{"formula": "GdCuOSe (100)", "sg": "#129", "case": "film 7.8 angstroms in thickness", "xc": "DFT-r2SCAN", "remark": "doubtful: it includes the strain energy of another functional's geometry", "γ_surf [J m⁻²]": 0.95}
{"formula": "Sr2Pd4Zn5", "sg": "#69", "case": "v_Zn⁰ defect (site 2 of 3), simulation box of 33 atoms", "xc": "DFT-r2SCAN", "average nearest-neighbor outward relaxation at the defect site [Å]": -0.005, "maximum host-atom displacement [Å]": 0.081}
{"formula": "Al4PAs2Sb", "sg": "#121", "xc": "MACE-MPA-0 (machine-learned potential)", "modulus of rigidity (Hill average) [GPa]": 35.89, "E_VRH [GPa]": 93.19, "single-crystal elastic constant C11 [GPa]": 108.5, "single-crystal elastic constant C12 [GPa]": 59.97, "single-crystal elastic constant C13 [GPa]": 62.51, "single-crystal elastic constant C33 [GPa]": 105.8}
{"formula": "Mg3PdAl3SnGe", "sg": "P-6", "xc": "WC", "volume per atom [Å³ per atom]": 18.7}
{"formula": "MgCd2ZnS4", "sg": "#82", "case": "Zn_Cd⁰ defect (site 2 of 2), simulation box of 32 atoms", "xc": "DFT-r2SCAN", "average nearest-neighbor outward relaxation at the defect site [Å]": -0.157, "maximum host-atom displacement [Å]": 0.159}
{"formula": "Hg8S6TeSe", "sg": "#8", "xc": "HISS", "harmonic mean of the directional hole effective masses [mₑ]": 0.153, "energy of mixing ΔE_mix (reference states: Hg4S3Te and Hg4S3Se, both in space group Pm) [meV per atom]": 0.604}
{"formula": "3R-AgGaO2", "case": "Ge_O defect, 1 out of 14", "xc": "SevenNet-0 (machine-learned potential)", "energy of substitution [eV]": 4.30}
{"formula": "B5N3P2", "sg": "#44", "case": "B_P⁰ defect, 70-atom cell, μi = μi(pure element)", "xc": "DFT-HSE06", "remark": "doubtful: it includes the strain energy of another functional's geometry", "defect formation enthalpy ΔHf [eV]": 0.97}
{"formula": "LaRu2GeN (100)", "sg": "#63", "case": "film 7.9 angstroms in thickness", "xc": "r2SCAN+SOC", "remark": "doubtful: it includes the strain energy of another functional's geometry", "γ_surf [J m⁻²]": 1.77}
{"formula": "As14Au2Te19", "sg": "#1", "case": "widely separated impurity pair", "xc": "DFT-HSE06", "calculated energy separation between the highest filled and lowest empty states [eV]": 0.000}
{"formula": "Sn2Ge3SeTe4", "sg": "#160", "xc": "MACE-MPA-0 (machine-learned potential)", "modulus of rigidity (Hill average) [GPa]": 12.56, "E_VRH [GPa]": 32.71, "single-crystal elastic constant C11 [GPa]": 63.81, "single-crystal elastic constant C12 [GPa]": 19.82, "single-crystal elastic constant C13 [GPa]": 20.11, "single-crystal elastic constant C33 [GPa]": 25.95}
{"formula": "Cr2Rh9Co", "sg": "P4/mmm", "case": "Mn substituting for Co, 1 in 4", "xc": "DFT-r2SCAN", "lattice constant a [Å]": 3.775, "unit-cell edge length c [Å]": 11.32, "⟨d⟩ from the doped site to its 12 NNs [Å]": 2.684, "volume change per atom [%]": 0.405}
{"formula": "NiAu2Zn3", "sg": "#123", "xc": "DFT-r2SCAN", "volume per atom [Å³ per atom]": 14.3}
{"formula": "NiNbO4", "sg": "#109", "case": "v_Nb⁰ defect, simulation box of 36 atoms", "xc": "SOGGA11", "calculated energy separation between the highest filled and lowest empty states [eV]": 0.000}
{"formula": "Mg3Rh2PdIn3", "sg": "#189", "case": "Co_Rh defect, 1 out of 6", "xc": "DFT-HSE06", "DOS within ~0.4 eV of EF [states/eV per atom]": 0.355, "spin polarisation near the Fermi level [%]": -1.61, "total spin moment per cell [μB]": 1.226, "maximum site-projected spin moment [μB]": 1.687}
{"formula": "Nb5Ru", "sg": "#123", "case": "v_Ru⁰ defect, supercell size: 24 atoms, chemical potential limit: Nb-rich", "xc": "DFT (LDA)", "remark": "doubtful: it includes the strain energy of another functional's geometry", "defect formation enthalpy ΔHf [eV]": 2.49}
{"formula": "Ba4Cu4P2SbAs", "sg": "#44", "xc": "DFT-PBEsol", "D_calc [g/cm3]": 5.987, "average nearest-neighbor distance ⟨dNN⟩ [Å]": 2.736, "lattice constant a [Å]": 4.275, "b [Å]": 18.54, "unit-cell edge length c [Å]": 7.435, "average distance between As and its 3 nearest neighbours [Å]": 2.404}
{"formula": "CsBr2F", "sg": "#123", "xc": "DFT-HSE06", "remark": "doubtful", "harmonic mean of the directional hole effective masses [mₑ]": 2.067}
{"formula": "CaO2 (001)", "sg": "#71", "case": "film 11.4 angstroms in thickness", "xc": "GLLB-SC", "calculated minimum direct band gap [eV]": 4.551}
{"formula": "Cu4Zn2Si2S6TeSe", "sg": "#6", "xc": "DFT-PBEsol", "calculated E_gap [eV]": 0.49}
{"formula": "RhNi3", "sg": "Pm-3m", "case": "(111) surface, 6.2 Å film", "xc": "HSEsol", "remark": "doubtful: it includes the strain energy of another functional's geometry", "γ_surf [J m⁻²]": 1.53}
{"formula": "SrCuSb", "sg": "P63/mmc", "xc": "DFT-PBEsol", "DOS within ~0.2 eV of EF [states/eV per atom]": 0.187}
{"formula": "Co2NiB", "sg": "#82", "xc": "DFT-r2SCAN", "magnetic moment per atom [μ_B/atom]": 0.84}
{"formula": "Ti4Ir3", "sg": "#2", "xc": "DFT-PBEsol", "DOS within ~0.4 eV of EF [states/eV per atom]": 0.809, "modulus of rigidity (Hill average) [GPa]": 84.18, "E_VRH [GPa]": 224.6, "ν (Hill average)": 0.334, "longitudinal acoustic velocity (polycrystalline average) [km/s]": 5.207, "transverse elastic wave velocity in the polycrystal [km/s]": 2.601}